Relaxed structures from a DFT study of interstitial Al in MgZnSe2 (P-4m2)

They can include metastable forms and reference structures, such as a clean host or a free molecule. Learned potentials proposed many of the starting structures, and made any amorphous part.

A periodic cell (AlMg12Se24Zn12, atomic moments summing to 0.4 μB), relaxed in r2SCAN+rVV10 with forces of up to 0.10 eV/Å left:
49
Lattice="-4.0806 -8.1612 -5.8158 4.0806 -8.1612 5.8158 -8.1612 4.0806 5.8158" pbc="T T T"
Zn -5.946 -6.183 -2.859
Se -2.107 -12.291 -1.542
Se -2.004 -8.373 -1.455
Se -6.072 -8.232 -1.533
Se -6.164 -4.156 -1.479
Se -2.177 -4.468 -1.312
Mg -0.068 -12.32 -0.047
Mg -4.072 -8.268 0.026
Mg -8.126 -8.133 -0.025
Mg -4.22 -4.197 0.136
Mg -8.168 -4.064 0.063
Se 0.066 -2.048 1.416
Se -4.193 -10.323 1.508
Se -0.029 -6.202 1.498
Se -8.16 -6.135 1.531
Se -4.056 -2.068 1.496
Se 0.144 -14.307 1.586
Se -0.291 -10.333 1.568
Se -4.127 -6.26 1.583
Se -8.096 -2.04 1.593
Zn -1.956 -2.015 2.771
Zn -6.184 -10.232 2.885
Zn -10.201 -6.225 2.884
Zn -6.151 -6.206 2.942
Zn -2.062 -6.24 2.917
Zn 2.003 -6.081 2.854
Zn -6.05 -2.075 2.928
Zn -2.266 -10.257 3.005
Zn -10.078 -2.318 2.999
Se -1.936 -4.059 4.069
Se -6.072 -12.257 4.298
Se -6.166 -8.226 4.294
Se 2.134 -8.064 4.261
Se -6.1 -4.14 4.309
Se -6.098 -0.002 4.27
Se -2.17 -8.236 4.358
Mg -3.933 -3.866 5.587
Mg 0.001 -8.251 5.703
Mg -8.113 -12.197 5.816
Mg -0.078 -4.206 5.811
Mg -8.158 -0.061 5.79
Mg -8.112 -4.21 5.878
Mg -4.275 -8.006 6.052
Se -3.21 -5.824 6.952
Se 0.304 -6.244 7.296
Se -4.118 -2.007 7.3
Al -6.432 -7.457 8.134
Zn -5.007 -5.605 8.528
Zn -1.627 -6.122 8.773

A periodic cell (AlMg12Se24Zn12, atomic moments summing to 0.4 μB), relaxed in r2SCAN+rVV10 with forces of up to 0.18 eV/Å left:
49
Lattice="-4.0806 -8.1612 -5.8158 4.0806 -8.1612 5.8158 -8.1612 4.0806 5.8158" pbc="T T T"
Zn -2.191 -6.227 -2.98
Zn -6.195 -6.169 -2.892
Se -2.116 -4.184 -1.667
Se -6.188 -4.109 -1.55
Se -2.02 -12.293 -1.497
Se -1.97 -8.188 -1.521
Se -6.132 -8.135 -1.424
Mg -4.12 -4.384 -0.154
Mg 0.008 -12.264 0.016
Mg -4.011 -8.279 0
Mg -8.175 -4.128 0.033
Mg -0.024 -0.059 0.001
Mg -0.468 -3.91 0.27
Se -3.344 -2.395 1.203
Se -8.092 -6.235 1.446
Se -0.14 -14.322 1.498
Se -4.074 -10.306 1.518
Se -0.012 -10.172 1.464
Se -3.986 -6.265 1.535
Se 0.027 -6.102 1.512
Se -8.355 -2.022 1.459
Se 0.152 -1.934 1.73
Zn -6.081 -6.24 2.812
Zn -6.131 -10.169 2.866
Zn -2.024 -10.23 2.874
Zn 1.995 -10.235 2.877
Zn -10.001 -6.168 2.948
Zn -1.949 -6.245 2.938
Zn -6.633 -1.066 2.858
Al -4.646 -2.271 3.232
Zn -1.755 -2.057 3.174
Se -6.029 -4.213 4.176
Se -6.135 -12.111 4.318
Se -2.012 -8.264 4.345
Se -6.155 -8.179 4.259
Se 2.022 -8.206 4.273
Se -1.952 -4.216 4.353
Se -6.557 0.524 4.663
Mg -4.131 -8.162 5.75
Mg -4.285 -0.146 5.663
Mg -4.06 -4.113 5.807
Mg -8.06 -4.028 5.755
Mg 0.026 -8.352 5.887
Mg 0.065 -4.249 5.898
Se -4.115 -6.149 7.32
Se -4.101 -2.076 7.329
Se -0.099 -6.301 7.423
Zn -6.101 -2.067 8.739
Zn -2.144 -5.948 8.764

A periodic cell (AlMg12Se24Zn12, charge -1), relaxed in r2SCAN+rVV10 with forces of up to 0.11 eV/Å left:
49
Lattice="-4.0806 -8.1612 -5.8158 4.0806 -8.1612 5.8158 -8.1612 4.0806 5.8158" pbc="T T T"
Se -4.134 -6.274 -4.11
Zn -2.071 -6.131 -2.8
Zn -6.249 -6.034 -2.814
Se -2.091 -4.076 -1.452
Se -6.2 -4.005 -1.47
Se -1.892 -12.362 -1.379
Se -1.908 -8.12 -1.366
Se -6.53 -7.842 -1.234
Mg -4.232 -8.44 -0.212
Mg -4.08 -12.198 -0.037
Mg -4.153 -4.173 0.048
Mg -8.255 -4.125 0.04
Mg 0.11 -12.421 0.167
Mg -0.201 -0.368 0.427
Se -3.955 -6.315 1.407
Se -8.297 -2.068 1.543
Se -4.303 -2.087 1.46
Se -4.123 -10.257 1.613
Se 0.01 -10.312 1.597
Se 0.124 -6.271 1.619
Se -7.871 -6.014 1.727
Zn -2.306 -0.943 2.378
Zn -2.066 -10.19 2.934
Zn 2.062 -10.205 2.949
Zn -2.002 -6.201 2.863
Zn -6.247 -2.186 2.865
Zn -6.123 -10.284 3.038
Zn -5.805 -6.191 2.968
Zn -9.744 -6.138 3.236
Al -0.401 -2.12 3.322
Se -1.97 -4.126 4.131
Se -6.198 -0.129 4.156
Se -2.08 -8.167 4.296
Se -6.007 -4.141 4.341
Se -6.286 -12.304 4.425
Se -6.077 -8.211 4.375
Se 2.063 -8.241 4.401
Mg -8.163 -0.32 5.733
Mg -0.063 -8.186 5.804
Mg -3.932 -4.003 5.784
Mg -4.055 -8.166 5.892
Mg -8.007 -4.196 5.909
Mg -4.514 0.186 6.075
Se -7.191 1.562 7.092
Se -4.094 -6.067 7.33
Se -0.067 -6.11 7.324
Se -4.038 -2.004 7.375
Zn -2.085 -6.123 8.773
Zn -5.993 -2.139 8.823

A periodic cell (AlMg12Se24Zn12, charge -1), relaxed in r2SCAN+rVV10:
49
Lattice="-4.0806 -8.1612 -5.8158 4.0806 -8.1612 5.8158 -8.1612 4.0806 5.8158" pbc="T T T"
Zn -2.091 -10.182 -2.85
Zn -2.065 -6.16 -2.867
Zn -6.092 -5.955 -2.897
Se -6.225 -8.001 -1.647
Se -1.85 -12.266 -1.532
Se -1.992 -4.097 -1.549
Se -2.082 -8.177 -1.433
Se -5.903 -4.103 -1.366
Mg -4.263 -8.587 -0.142
Mg -8.053 -4.128 -0.011
Mg -3.764 -12.278 0.115
Mg -0.02 -8.082 0.109
Mg -0.035 -4.108 0.062
Mg -3.796 -4.288 0.287
Se -4.57 -6.519 1.275
Se 0.02 -14.257 1.52
Se 0.101 -10.184 1.544
Se -8.313 -6.157 1.513
Se -4.204 -2.036 1.511
Se 0.023 -1.977 1.496
Se -8.192 -2.126 1.566
Se -3.865 -10.311 1.686
Se 0.136 -6.073 1.697
Al -1.929 -4.665 2.523
Zn -2.116 -1.734 2.698
Zn -6.031 -10.244 2.849
Zn -6.319 -6.131 2.904
Zn -6.183 -2.037 2.973
Zn -1.845 -10.297 3.056
Zn -3.427 -6.358 3.505
Se -6.023 -12.259 4.285
Se -1.99 -8.274 4.32
Se -6.011 -8.204 4.288
Se 2.126 -8.178 4.317
Se -6.167 -4.093 4.321
Se -6.142 -0.009 4.345
Se -1.609 -3.296 4.574
Mg -3.818 -4.338 5.451
Mg -8.058 -12.199 5.793
Mg 0.035 -8.171 5.789
Mg -8.006 -8.129 5.839
Mg -4.065 -0.067 5.837
Mg -3.982 -8.241 5.89
Se -3.945 -2.2 7.236
Se 0.028 -6.157 7.347
Se -4.008 -6.139 7.327
Zn -2.015 -6.151 8.747
Zn -6.021 -6.123 8.727
Zn -5.89 -2.08 8.694

A periodic cell (AlMg12Se24Zn12, charge +2, atomic moments summing to 0.5 μB), relaxed in r2SCAN+rVV10 with forces of up to 0.15 eV/Å left:
49
Lattice="-4.0806 -8.1612 -5.8158 4.0806 -8.1612 5.8158 -8.1612 4.0806 5.8158" pbc="T T T"
Zn -6.17 -6.164 -2.885
Zn -1.953 -10.533 -2.735
Zn -1.943 -5.797 -2.707
Se -6.065 -4.089 -1.583
Se -6.154 -8.159 -1.5
Se -2.033 -8.152 -1.544
Se -2.049 -12.441 -1.398
Se -2.032 -3.872 -1.394
Mg -8.121 -4.089 -0.16
Mg -4.142 -8.17 0.02
Mg -4.124 -4.062 0.06
Se -4.087 -10.205 1.519
Se -0.036 -10.228 1.476
Se -4.101 -6.13 1.513
Se -0.055 -6.099 1.501
Se -4.094 -2.013 1.542
Se 0.085 -14.387 1.601
Se -8.206 -6.083 1.553
Se -8.203 -2.091 1.551
Se 0.063 -1.927 1.613
Al -10.32 -4.069 1.77
Zn -6.147 -10.184 2.854
Zn -2.049 -10.183 2.883
Zn -6.096 -6.118 2.929
Zn -2.078 -6.143 2.912
Zn -6.096 -2.036 2.943
Zn -2.104 -2.034 2.967
Se -6.166 -12.24 4.237
Se 1.886 -8.164 4.225
Se -6.15 -8.175 4.259
Se -2.098 -8.178 4.279
Se -6.105 -4.082 4.274
Se -2.037 -4.093 4.265
Se -6.149 0.013 4.283
Mg 3.926 -8.169 5.603
Mg -8.103 -8.222 5.847
Mg -4.128 -8.169 5.79
Mg -0.097 -8.152 5.824
Mg -8.083 -4.074 5.83
Mg -4.067 -4.087 5.8
Mg -4.127 -0.007 5.812
Mg -0.07 -4.094 5.859
Mg -8.101 0.055 5.874
Se -4.103 -6.138 7.317
Se -4.114 -2.042 7.32
Se -0.01 -6.133 7.356
Zn -6.154 -6.073 8.634
Zn -6.162 -2.088 8.64
Zn -2.069 -6.141 8.689

A periodic cell (AlMg24Se48Zn24, charge +3), relaxed in r2SCAN+rVV10:
97
Lattice="0 8.1612 11.6317 8.1612 -12.2419 0 8.1612 12.2419 0" pbc="T T T"
Mg 8.015 -7.99 0.014
Mg 4.118 -4.105 0.027
Mg 8.163 -4.055 0.019
Mg 12.267 -4.06 0.021
Mg 4.261 -0.158 0.018
Mg 16.176 -0.156 0.021
Al 2.052 2.046 0.017
Mg 8.197 4.108 0.004
Mg 4.26 4.245 0.019
Mg 8.15 8.138 0.033
Se 8.271 -10.191 1.442
Se 3.99 2.047 1.439
Se 8.181 -2.033 1.544
Se 12.244 -2.036 1.547
Se 8.198 2.032 1.486
Se 12.22 2.033 1.479
Se 12.25 6.106 1.545
Se 8.174 -6.065 1.579
Se 4.099 -2.091 1.581
Se 8.187 6.11 1.554
Se 4.099 6.173 1.582
Se 8.162 10.154 1.585
Zn 6.103 -6.084 2.913
Zn 10.216 -6.082 2.936
Zn 6.164 -2.089 2.922
Zn 10.21 -2.04 2.922
Zn 10.21 2.039 2.911
Zn 10.223 6.114 2.937
Zn 6.166 6.165 2.918
Zn 6.097 10.164 2.932
Zn 10.211 10.16 2.941
Zn 2.05 2.049 3.125
Zn 6.473 2.025 3.13
Zn 13.94 2.032 3.128
Se 6.139 -4.091 4.324
Se 10.22 -4.068 4.311
Se 2.048 -0.026 4.314
Se 6.115 -0.026 4.298
Se 10.211 0.006 4.287
Se 2.053 4.122 4.326
Se 6.121 4.091 4.279
Se 10.216 4.059 4.293
Se 14.311 4.091 4.282
Se 10.222 8.142 4.312
Se 6.134 8.158 4.33
Se 6.144 12.226 4.304
Mg 8.189 -4.088 5.809
Mg 8.185 -0.02 5.806
Mg 12.234 -0.021 5.808
Mg 4.112 4.071 5.834
Mg 8.174 4.08 5.807
Mg 12.256 4.079 5.807
Mg 8.185 8.147 5.829
Mg 12.255 8.149 5.834
Mg 4.086 8.159 5.814
Mg 8.156 16.314 5.836
Mg 4.087 0.012 5.854
Mg 8.17 12.255 5.853
Se 8.152 -2.051 7.343
Se 8.143 2.019 7.341
Se 12.275 2.018 7.339
Se 8.186 6.099 7.336
Se 12.267 6.096 7.34
Se 4.126 10.195 7.346
Se 8.183 10.199 7.33
Se 12.255 10.2 7.336
Se 8.164 -6.114 7.357
Se 4.079 2.054 7.359
Se 4.128 6.127 7.355
Se 8.171 14.295 7.354
Zn 10.218 -2.034 8.55
Zn 10.208 2.4 8.493
Zn 2.07 5.71 8.485
Zn 6.104 -2.051 8.721
Zn 6.097 2.056 8.742
Zn 6.189 6.081 8.739
Zn 10.225 6.146 8.702
Zn 14.269 6.079 8.74
Zn 6.182 10.193 8.714
Zn 10.216 10.185 8.71
Zn 10.201 14.229 8.743
Zn 6.155 14.297 8.743
Se 6.09 -0.004 10.079
Se 6.139 4.073 10.123
Se 10.214 4.123 10.143
Se 14.294 4.07 10.126
Se 6.186 8.146 10.073
Se 14.255 8.145 10.076
Se 10.216 8.156 10.086
Se 6.183 12.236 10.078
Se 10.212 12.211 10.103
Se 10.219 -0.095 10.229
Se 2.058 8.276 10.236
Se 10.213 16.265 10.163
Mg 8.206 8.126 11.62
Mg 12.228 8.122 11.617
Mg 12.23 12.267 11.625

A periodic cell (AlMg24Se48Zn24, charge +1), relaxed in r2SCAN+rVV10:
97
Lattice="0 8.1612 11.6317 8.1612 -12.2419 0 8.1612 12.2419 0" pbc="T T T"
Mg 8.165 -4.078 0.015
Mg 12.248 -4.077 0.014
Mg 8.16 0.011 0.006
Mg 12.235 0.008 0.007
Mg 8.166 4.088 0.002
Mg 12.244 4.084 0.002
Se 8.165 -6.119 1.539
Se 8.18 -2.03 1.528
Se 12.242 -2.031 1.529
Se 12.237 2.047 1.524
Se 8.177 2.051 1.523
Se 4.086 6.127 1.541
Se 8.165 6.12 1.533
Se 12.242 6.117 1.533
Se 8.152 -10.165 1.575
Se 4.113 -2.071 1.57
Se 4.109 2.088 1.577
Se 8.153 10.184 1.576
Al 2.017 0.027 1.762
Zn 6.121 -6.12 2.914
Zn 10.205 -6.011 2.897
Zn 6.182 -2.054 2.937
Zn 10.211 -2.005 2.92
Zn 10.205 2.032 2.913
Zn 6.185 2.076 2.938
Zn 14.234 2.063 2.934
Zn 10.204 6.024 2.892
Zn 6.128 6.124 2.919
Zn 6.078 10.186 2.942
Zn 2.061 2.418 2.986
Zn 10.228 9.857 2.978
Se 6.127 -4.088 4.302
Se 10.206 -4.027 4.314
Se 2.043 0.02 4.285
Se 6.132 0.014 4.276
Se 10.207 0.016 4.302
Se 14.286 0.009 4.279
Se 10.203 4.043 4.313
Se 6.147 4.098 4.312
Se 14.264 4.09 4.303
Se 6.122 8.154 4.308
Se 2.044 4.273 4.425
Se 10.204 7.989 4.409
Mg 8.16 -4.072 5.828
Mg 4.134 0.01 5.827
Mg 8.162 0.032 5.812
Mg 12.251 0.035 5.811
Mg 12.236 4.085 5.843
Mg 4.085 8.171 5.832
Mg 8.12 12.251 5.835
Mg 4.144 4.088 5.865
Mg 8.173 4.086 5.85
Mg 16.262 4.087 5.86
Mg 8.118 8.145 5.877
Mg 12.291 8.146 5.874
Se 8.129 -6.113 7.343
Se 8.139 -2.011 7.315
Se 4.123 6.129 7.348
Se 4.112 10.235 7.314
Se 8.173 10.215 7.345
Se 12.234 10.218 7.339
Se 4.09 2.035 7.351
Se 8.166 2.045 7.364
Se 12.251 2.048 7.362
Se 8.165 6.11 7.385
Se 12.244 6.108 7.379
Se 8.168 14.281 7.352
Zn 10.207 -2.004 8.635
Zn 2.045 6.095 8.64
Zn 6.12 -2.016 8.709
Zn 6.133 2.041 8.743
Zn 10.21 2.044 8.742
Zn 6.124 10.221 8.715
Zn 10.204 10.211 8.742
Zn 6.125 14.284 8.739
Zn 10.21 14.285 8.736
Zn 6.132 6.121 8.759
Zn 10.206 6.122 8.755
Zn 14.278 6.114 8.751
Se 2.041 8.169 9.929
Se 6.127 0.001 10.119
Se 10.208 -0.012 10.099
Se 2.047 4.096 10.096
Se 6.122 4.078 10.129
Se 10.206 4.077 10.128
Se 14.295 4.078 10.13
Se 6.125 8.182 10.111
Se 10.199 8.174 10.116
Se 14.261 8.18 10.097
Se 6.125 12.245 10.116
Se 10.206 12.253 10.114
Mg 8.183 -4.072 11.506
Mg 4.04 8.17 11.536
Mg 8.174 0.026 11.618
Mg 4.076 4.06 11.626
Mg 4.08 12.272 11.619
Mg 8.18 16.308 11.629

A periodic cell (AlMg24Se48Zn24, charge -1), relaxed in r2SCAN+rVV10:
97
Lattice="0 8.1612 11.6317 8.1612 -12.2419 0 8.1612 12.2419 0" pbc="T T T"
Mg 0.135 -0.012 0.073
Mg 8.251 8.209 0.085
Mg 3.815 -0.097 0.273
Se 4.699 -2.35 1.147
Se 8.117 -10.095 1.477
Se 8.137 -6.051 1.49
Se 8.391 -2.009 1.455
Se 12.306 -2.031 1.509
Se 8.181 2.049 1.477
Se 12.232 1.996 1.494
Se 4.114 2.163 1.542
Se 12.225 6.004 1.494
Se 8.158 6.1 1.509
Se 4.084 6.164 1.499
Se 8.178 10.208 1.678
Al 2.048 -0.644 2.475
Zn 6.4 -2.031 2.831
Zn 2.016 2.429 2.821
Zn 6.1 -6.1 2.878
Zn 10.19 -5.941 2.852
Zn 10.326 -1.994 2.911
Zn 10.2 1.989 2.869
Zn 6.165 2.11 2.883
Zn 14.266 2.069 2.886
Zn 10.188 5.952 2.891
Zn 6.12 6.138 2.894
Zn 6.11 10.184 2.958
Zn 3.507 -2.387 3.426
Se 6.127 0.016 4.189
Se 6.102 -4.064 4.279
Se 10.204 -3.99 4.313
Se 10.188 -0.001 4.295
Se 14.19 0.023 4.283
Se 10.211 3.964 4.303
Se 6.146 4.114 4.295
Se 14.273 4.1 4.275
Se 2.051 4.347 4.299
Se 10.241 7.903 4.292
Se 6.12 8.143 4.322
Se 1.693 0.669 4.519
Mg 3.879 -0.286 5.425
Mg 8.163 -8.165 5.784
Mg 8.141 -4.096 5.816
Mg 8.113 -0.024 5.755
Mg 12.188 0.017 5.844
Mg 4.092 4.023 5.803
Mg 8.173 4.097 5.827
Mg 12.247 4.068 5.826
Mg 4.079 8.131 5.842
Mg 8.213 8.149 5.777
Mg 12.216 8.084 5.862
Mg 7.915 12.312 5.97
Se 4.055 1.864 7.15
Se 8.162 -6.136 7.333
Se 8.133 -2.04 7.309
Se 8.199 2.004 7.263
Se 4.101 6.069 7.33
Se 4.081 10.199 7.333
Se 8.143 10.181 7.327
Se 12.224 10.175 7.305
Se 12.268 2.053 7.374
Se 8.151 6.144 7.354
Se 12.282 6.07 7.397
Se 8.108 14.367 7.423
Zn 6.082 1.955 8.511
Zn 10.259 14.263 8.635
Zn 6.096 -2.08 8.7
Zn 10.18 -2.044 8.69
Zn 10.193 2.042 8.702
Zn 2.063 6.097 8.695
Zn 10.199 6.121 8.709
Zn 10.202 10.198 8.689
Zn 14.329 6.128 8.765
Zn 6.104 6.155 8.76
Zn 6.112 10.137 8.75
Zn 6.114 14.352 8.81
Se 6.177 3.96 9.9
Se 6.09 -0.005 10.021
Se 2.049 8.147 10.028
Se 10.185 0.004 10.08
Se 2.053 4.045 10.072
Se 10.193 4.077 10.091
Se 10.198 8.167 10.083
Se 14.359 8.164 10.141
Se 6.122 12.241 10.074
Se 10.194 12.243 10.057
Se 5.979 8.165 10.183
Se 6.177 16.37 10.2
Mg 4.174 3.818 11.435
Mg 8.106 0.08 11.562
Mg 8.092 4.126 11.566
Mg 12.236 4.11 11.614
Mg 12.266 8.14 11.585
Mg 8.107 8.179 11.562
Mg 12.237 12.163 11.571
Mg 4.082 12.292 11.587
Mg 8.159 12.251 11.589

A periodic cell (AlMg24Se48Zn24, atomic moments summing to 0.4 μB), relaxed in r2SCAN+rVV10:
97
Lattice="0 8.1612 11.6317 8.1612 -12.2419 0 8.1612 12.2419 0" pbc="T T T"
Mg 12.21 -4.087 0.022
Mg 4.057 4.064 0.011
Mg 8.144 4.077 0.012
Mg 8.201 8.199 0.109
Mg 3.921 -0.149 0.209
Se 4.8 -2.399 1.126
Se 8.088 -10.099 1.53
Se 8.147 -6.071 1.511
Se 8.356 -2.012 1.513
Se 12.236 -2.048 1.524
Se 8.128 2.033 1.535
Se 12.203 1.989 1.535
Se 12.265 5.992 1.504
Se 4.078 6.115 1.532
Se 4.046 2.049 1.571
Se 8.165 6.105 1.558
Se 7.947 10.307 1.561
Al 1.766 -0.716 2.482
Zn 3.102 -2.608 2.837
Zn 6.129 -6.143 2.909
Zn 10.191 -5.982 2.883
Zn 6.399 -2.104 2.932
Zn 6.101 2.048 2.923
Zn 10.164 1.973 2.909
Zn 14.226 2.054 2.934
Zn 1.981 2.373 2.878
Zn 10.229 5.922 2.887
Zn 6.107 6.112 2.929
Zn 10.294 -2.019 2.955
Zn 5.994 10.216 3.015
Se 6.033 -0.05 4.245
Se 6.173 -4.118 4.322
Se 10.229 -4.028 4.339
Se 10.163 -0.014 4.328
Se 14.167 0.028 4.343
Se 10.193 3.964 4.326
Se 6.106 4.072 4.316
Se 14.26 4.082 4.322
Se 2.014 4.303 4.333
Se 10.34 7.903 4.306
Se 6.132 8.147 4.324
Se 9.923 12.784 4.55
Mg 3.961 -0.012 5.741
Mg 8.082 -0.055 5.769
Mg 4.062 4.088 5.833
Mg 8.147 4.081 5.838
Mg 8.238 8.165 5.763
Mg 8.196 -4.118 5.864
Mg 12.152 0.024 5.899
Mg 12.226 4.061 5.859
Mg 16.297 4.08 5.85
Mg 4.1 8.146 5.868
Mg 12.316 8.064 5.888
Mg 7.917 12.302 5.998
Se 8.143 -2.053 7.338
Se 4.039 2.011 7.308
Se 8.2 1.98 7.267
Se 8.167 6.147 7.333
Se 8.123 10.168 7.347
Se 12.194 10.193 7.279
Se 8.156 -6.139 7.395
Se 12.238 2.052 7.419
Se 4.085 6.108 7.376
Se 12.267 6.065 7.426
Se 4.062 10.199 7.371
Se 8.086 14.349 7.463
Zn 6.143 1.968 8.573
Zn 10.18 -2.051 8.74
Zn 6.079 -2.047 8.674
Zn 10.173 2.035 8.749
Zn 2.047 6.112 8.746
Zn 10.184 6.11 8.743
Zn 10.179 10.183 8.7
Zn 10.18 14.273 8.744
Zn 14.303 6.108 8.805
Zn 6.129 6.163 8.75
Zn 6.089 10.149 8.774
Zn 6.084 14.319 8.854
Se 6.223 3.986 9.915
Se 6.086 -0.01 10.043
Se 10.17 -0.009 10.123
Se 2.038 4.068 10.144
Se 10.174 4.071 10.123
Se 2.024 8.148 10.111
Se 10.171 8.163 10.104
Se 14.251 8.199 10.095
Se 6.101 12.219 10.136
Se 10.178 12.215 10.1
Se 6.013 8.155 10.185
Se 6.143 16.348 10.227
Mg 4.208 3.762 11.4
Mg 8.138 -3.995 11.617
Mg 8.099 0.068 11.593
Mg 8.105 4.123 11.618
Mg 12.216 8.139 11.623
Mg 8.114 8.173 11.616
Mg 12.234 12.137 11.595

A periodic cell (AlMg24Se48Zn24, charge +2, atomic moments summing to 0.6 μB), relaxed in r2SCAN+rVV10:
97
Lattice="0 8.1612 11.6317 8.1612 -12.2419 0 8.1612 12.2419 0" pbc="T T T"
Mg 8.019 -8.011 0.007
Mg 4.098 -4.105 0.012
Mg 8.161 -4.045 0.008
Mg 12.262 -4.041 0.01
Mg 4.226 -0.134 0.006
Mg 16.197 -0.133 0.004
Al 2.048 2.051 0.012
Mg 4.236 4.239 0.007
Mg 8.163 8.135 0.012
Se 8.182 -10.19 1.506
Se 8.177 -2.022 1.539
Se 12.246 -2.019 1.542
Se 8.198 2.04 1.501
Se 12.228 2.043 1.505
Se 4.068 2.055 1.501
Se 8.18 6.108 1.54
Se 12.243 6.109 1.539
Se 8.159 -6.063 1.567
Se 4.1 -2.083 1.567
Se 4.1 6.183 1.569
Se 8.163 10.159 1.564
Zn 6.097 -6.09 2.927
Zn 10.21 -6.076 2.923
Zn 6.159 -2.059 2.928
Zn 10.211 -2.034 2.921
Zn 10.213 2.042 2.928
Zn 10.211 6.114 2.927
Zn 6.163 6.151 2.929
Zn 6.105 10.184 2.927
Zn 10.21 10.166 2.928
Zn 6.311 2.047 3.018
Zn 14.118 2.048 3.022
Zn 2.046 2.052 3.102
Se 6.126 -4.075 4.318
Se 10.21 -4.061 4.311
Se 2.049 -0.027 4.309
Se 6.123 -0.006 4.296
Se 10.21 0.004 4.294
Se 14.3 -0.008 4.298
Se 2.049 4.128 4.314
Se 6.124 4.099 4.295
Se 10.21 4.072 4.298
Se 14.299 4.104 4.299
Se 10.21 8.148 4.308
Se 6.134 8.167 4.319
Mg 8.169 -4.081 5.816
Mg 4.094 0.009 5.837
Mg 8.176 0.007 5.809
Mg 12.246 0.004 5.806
Mg 4.099 4.091 5.835
Mg 8.174 4.086 5.817
Mg 12.247 4.087 5.814
Mg 4.09 8.163 5.817
Mg 8.176 8.159 5.827
Mg 12.243 8.159 5.825
Mg 8.165 12.251 5.839
Mg 8.161 16.336 5.838
Se 8.146 -2.033 7.34
Se 8.163 2.038 7.343
Se 12.267 2.037 7.337
Se 4.079 2.052 7.34
Se 4.107 6.134 7.349
Se 8.181 6.115 7.337
Se 12.245 6.115 7.335
Se 4.114 10.21 7.342
Se 8.178 10.204 7.334
Se 12.242 10.204 7.332
Se 8.18 14.295 7.34
Se 8.16 -6.106 7.352
Zn 10.21 -2.036 8.579
Zn 10.218 2.223 8.632
Zn 6.099 -2.032 8.712
Zn 6.112 2.073 8.709
Zn 2.054 5.984 8.657
Zn 6.156 6.098 8.712
Zn 10.213 6.147 8.712
Zn 14.27 6.103 8.711
Zn 6.161 10.21 8.717
Zn 10.209 10.204 8.717
Zn 6.15 14.319 8.712
Zn 10.208 14.27 8.729
Se 6.08 0.015 10.073
Se 2.051 4.052 10.133
Se 6.131 4.084 10.113
Se 10.213 4.124 10.131
Se 14.293 4.088 10.113
Se 2.051 8.151 10.139
Se 6.174 8.159 10.076
Se 10.214 8.171 10.095
Se 14.249 8.162 10.075
Se 10.21 12.235 10.095
Se 6.178 12.259 10.073
Se 10.21 0.005 10.158
Mg 8.196 8.151 11.625
Mg 12.229 8.155 11.628
Mg 8.195 12.255 11.629
Mg 12.223 12.255 11.629

A periodic cell (AlMg12Se24Zn12, charge +3), relaxed in r2SCAN+rVV10 with forces of up to 0.17 eV/Å left:
49
Lattice="-4.0806 -8.1612 -5.8158 4.0806 -8.1612 5.8158 -8.1612 4.0806 5.8158" pbc="T T T"
Al -4.07 -8.164 -2.907
Zn -6.301 -5.932 -2.926
Se -6.024 -8.161 -1.577
Se -2.118 -8.163 -1.569
Se -2.057 -12.317 -1.521
Se -6.111 -4.052 -1.49
Se -2.046 -4.008 -1.495
Mg -8.164 -4.063 0.003
Mg -4.085 -4.087 0.026
Mg 0.083 -8.163 0.146
Mg -4.08 -8.153 0.263
Se -0.038 -10.258 1.534
Se -8.081 -6.113 1.51
Se -0.035 -6.059 1.521
Se -8.113 -2.025 1.512
Se -4.127 -2.027 1.502
Se 0.01 -14.374 1.572
Se -4.072 -10.258 1.559
Se -4.081 -6.064 1.589
Se 0.005 -1.954 1.567
Zn -6.117 -10.212 2.901
Zn -2.056 -10.19 2.938
Zn -10.009 -6.313 2.898
Zn -2.044 -6.137 2.94
Zn -2.23 -2.223 2.907
Zn -6.118 -2.05 2.938
Zn -10.008 -1.852 2.924
Zn -6.093 -6.125 2.979
Se 1.976 -8.163 4.214
Se -6.064 -12.254 4.252
Se -6.101 -8.193 4.286
Se -2.041 -8.165 4.274
Se -6.185 -4.072 4.308
Se -2.061 -4.114 4.324
Se -6.051 0.027 4.262
Mg -8.144 -8.084 5.715
Mg -8.108 -0.074 5.698
Mg -0.015 -8.168 5.777
Mg -4.059 -8.142 5.802
Mg -4.126 -4.101 5.813
Mg -0.02 -4.076 5.815
Mg -4.144 -0.021 5.9
Se -4.086 -6.128 7.333
Se -0.033 -6.136 7.293
Se -4.059 -2.064 7.333
Zn -6.114 -6.109 8.661
Zn -2.058 -6.105 8.68
Zn -6.118 -2.065 8.65
Mg -4.094 -4.081 11.359

A periodic cell (AlMg12Se24Zn12, charge +1), relaxed in r2SCAN+rVV10 with forces of up to 0.12 eV/Å left:
49
Lattice="-4.0806 -8.1612 -5.8158 4.0806 -8.1612 5.8158 -8.1612 4.0806 5.8158" pbc="T T T"
Zn -6.24 -6.097 -2.9
Se -1.925 -8.268 -1.792
Se -2.025 -4.002 -1.684
Se -6.22 -8.165 -1.588
Se -2.145 -12.189 -1.463
Se -6.195 -4.037 -1.536
Mg -4.003 -8.225 -0.442
Mg -4.063 -3.999 -0.155
Mg -4.203 -12.081 0.02
Mg -0.091 -8.078 -0.029
Mg -0.049 0.001 0.021
Mg -8.186 -4.149 0.062
Mg -0.277 -12.246 0.249
Se -3.051 -6.154 0.811
Se -4.166 -2.021 1.434
Se -8.102 -6.235 1.513
Se 0.353 -6.064 1.491
Se -8.155 -2.074 1.506
Se -0.048 -2.088 1.462
Se -0.108 -14.344 1.623
Se -0.075 -10.08 1.556
Se -4.162 -9.884 1.616
Al -4.183 -7.311 2.524
Zn -10.196 -6.246 2.748
Zn -10.214 -2.021 2.843
Zn -2.103 -1.983 2.773
Zn -2.041 -10.149 2.945
Zn -1.572 -5.856 2.862
Zn -6.15 -2.111 2.904
Zn -6.216 -10.246 3.086
Zn -6.274 -6.337 3.159
Se -2.254 -7.968 4.197
Se -2.111 -3.971 4.248
Se -6.109 -0.05 4.241
Se -6.14 -12.318 4.348
Se 1.971 -8.132 4.335
Se -6.185 -4.138 4.29
Se -6.416 -8.38 4.64
Mg -8.179 -0.004 5.711
Mg -0.091 -8.061 5.818
Mg -4.159 -4.089 5.793
Mg -4.113 -0.085 5.823
Mg -4.249 -8.157 5.929
Se -4.095 -6.079 7.337
Se -0.09 -5.998 7.309
Se -4.004 -2.089 7.37
Zn -2.083 -6.15 8.741
Zn -6.135 -6.018 8.676
Zn -5.94 -2.003 8.846
